DFT results

[DFT-r2SCAN] hexagonal Zr5Sn3P (P6_3/mcm): bulk resistivity times mean free path along the axis where the product is largest = 34.2 ×10⁻¹⁶ Ω m²
[DFT-r2SCAN] LiLaGe2 (Pnma): first-neighbor distance r(Ge–Ge) = 2.53 Å, Li–Ge nearest-neighbor distance = 2.62 Å, La–Ge nearest-neighbor distance = 3.15 Å
[DFT-r2SCAN] CaPdTe (P63mc): colour parameter L* = 73, a* value = -2, b* value = 3, CIELAB chroma C* = 3
[DFT-r2SCAN] La2Cu2Au3 (Cmcm): real part of the dielectric function at 633 nm = -6.3, imaginary dielectric function ε2(633 nm) = 14
[DFT-r2SCAN] orthorhombic TaNiRuRh (Pmmm): electron occupation of the 4d subshell per rhodium atom = 8.2, centre of gravity of the occupied Rh 4d states with respect to the Fermi energy = -3.25 eV
[DFT-r2SCAN] Mg4InSn4 (I4/m): average Mg Bader charge = 1.44 e, average In Bader charge = -1.32 e, average Sn Bader charge = -1.11 e
[DFT-r2SCAN] rhombohedral Ca2Cu5Au12 (R-3m): plasma frequency = 5.47 eV, Fermi velocity vF (rms) = 8.63 ×10⁵ m/s, figure of merit ρ0λ = 15.0 ×10⁻¹⁶ Ω m², minimum plasma energy ħω_p = 4.70 eV, maximum plasma frequency = 6.74 eV, resistivity × MFP along the best axis = 10.6 ×10⁻¹⁶ Ω m²
[DFT-r2SCAN] LaPtAg2 (Cmcm): plasma frequency = 3.78 eV, Fermi velocity vF (rms) = 5.63 ×10⁵ m/s, figure of merit ρ0λ = 20.7 ×10⁻¹⁶ Ω m², minimum plasma energy ħω_p = 2.27 eV, maximum plasma frequency = 4.71 eV, resistivity × MFP along the best axis = 14.6 ×10⁻¹⁶ Ω m²